First-principles data

tetragonal barium rhodium iridium silicide (BaRhIrSi2) in I-4m2 was studied in LDA, where its heat of formation equals -0.88 eV/atom.

CdBe4SSe4 in I-4m2 was studied in LDA (remark: doubtful: it includes the strain energy of another functional's geometry), where its heat of formation equals -0.78 eV/atom.